Task: estimate the r2SCAN meta-GGA result for SrAuSi3 (I4mm).
Answer: mean density of states in a window of roughly ±0.2 eV centred on E_F 0.228 states/eV per atom

Q: What does r2SCAN meta-GGA give for a neutral Sn vacancy in a sheet of ZrSn2S6 (27-atom cell) (remark: doubtful)?
A: The electron affinity is 5.27 eV.

Task: estimate the PET-OMat-S+D3(BJ) (machine-learned potential) result for InGaAl4As4Sb2 (Cm, no. 8).
Answer: polycrystalline longitudinal sound velocity 4.819 km/s, transverse acoustic velocity v_T in polycrystalline form 2.679 km/s and θ_D from the mean sound velocity 301.6 K

Q: What does DFT-LDA give for a slab cut parallel to the (110) plane of V2CB (parent-cubic {100} orientation, with a thickness of about 8 Å)?
A: The mean density of states in a window of roughly ±0.2 eV centred on E_F is 0.437 states/eV per atom.

Task: estimate the SCAN result for the (101) face of Li2PdH4 (I4/mmm, no. 139) (7.4 Å slab).
Answer: electron affinity 3.45 eV

Q: What does PBE+D3 give for the (10-10) face of hexagonal cadmium telluride (12.1 Å slab)?
A: The valence band maximum below the vacuum level is 5.32 eV.
Experiment gives CdTe (phase not stated) an ionisation energy of 5.78 eV (p-type, quoted as hole affinity).

Q: What does RPBE give for the (110) face of magnesium tungstate (I41/amd, no. 141) (9.5 Å slab) (remark: doubtful: it includes the strain energy of another functional's geometry)?
A: The E_surf is 0.32 J/m².

Q: What does DFT-LDA give for a sheet of VSnS2Se2 (Pm) (2 layers) (remark: doubtful)?
A: The work function is 5.78 eV.

Task: estimate the DFT (PBE) result for Pd replacing Pt (next to 5 In and 3 Mg) in MgPt2In3 (R3m, no. 160) (1 out of 8).
Answer: mean density of states in a window of roughly ±0.4 eV centred on E_F 0.380 states/eV per atom

Q: What does DFT (PBEsol) give for Bi substituting for Sn in SnSiO4 (Cmmm) (1 in 4) (remark: doubtful)?
A: The total magnetization of the cell is 0.250 μ_B and the maximum spin magnetic moment on a single atom is 0.057 μ_B.

Q: What does PBE+D3(BJ) give for Bi2InSbTe6 (Cm, no. 8)?
A: The V/N is 32.3 Å³/atom.

Q: What does DFT (PBE) give for the (010) surface of TaNbGa6 (C2/m) (3.8 Å film)?
A: The work function is 4.23 eV.

Q: What does DFT (PBEsol) give for a (001) film of Mn2Fe3 (about 13 Å thick ({310} on the underlying cubic axes), with Ti for the outermost Mn) (remark: doubtful)?
A: The avg. NN distance r_NN is 2.394 Å, the distance between the outermost atomic planes is 12.39 Å and the first-neighbor distance from a substitutional site to the film's host atoms is 2.423 Å.

Task: estimate the DFT (PBE) result for the neutral H interstitial in CZTS (I-4, no. 82) (supercell of 32 atoms).
Answer: max. displacement of host atoms 0.672 Å

Q: What does SevenNet-0+D3(BJ) (machine-learned potential) give for Cs3BrI2 (P4/mmm, no. 123)?
A: The V/N is 44.9 Å³/atom.

Q: What does SevenNet-0 (machine-learned potential) give for the (100) face of yttrium niobate (P21, no. 4) (15.3 Å slab)?
A: The E_surf is 0.85 J/m².

Q: What does DFT (PBE) give for a neutral C-on-Si antisite in 2H-SiC (P63mc) (under -0.75% of biaxial strain in the (0001) plane, 36-atom cell, C-rich) (remark: doubtful: it includes the strain energy of another functional's geometry)?
A: The E_form is 2.69 eV.

Q: What does DFT (PBE) give for InGaAsSb (R3m, no. 160)?
A: The mean density of states in a window of roughly ±0.4 eV centred on E_F is 0.080 states/eV per atom.

Q: What does DFT (PBE) give for C replacing N in Cu4SnN4 (P-43m, no. 215) (x_C = 25%)?
A: The length of lattice vector a is 4.816 Å, the ⟨d⟩ from the doped site to its 5 NNs is 2.062 Å and the relative change in mean atomic volume is 0.453 %.

Task: estimate the MACE-MPA-0 (machine-learned potential) result for Ni2GaBi (Pmn21, no. 31).
Answer: V/N 16.2 Å³/atom

Task: estimate the DFT (PBE) result for As replacing Si in B20 rhodium silicide (1 out of 16) (remark: doubtful).
Answer: substitution energy 1.42 eV

Task: estimate the DFT-LDA result for a two-dimensional (2D) nanosheet of NiSO (R3m, no. 160) (layer number N = 1).
Answer: cleavage energy E_cl 0.56 J/m²

Q: What does LDA+U give for ScAlTaVO8 (I-4, no. 82)?
A: The V/N is 9.6 Å³/atom.

Q: What does PW91 give for the (001) face of alpha-tungsten disilicide (15.7 Å slab) (remark: doubtful: it includes the strain energy of another functional's geometry)?
A: The E_surf is 2.42 J/m².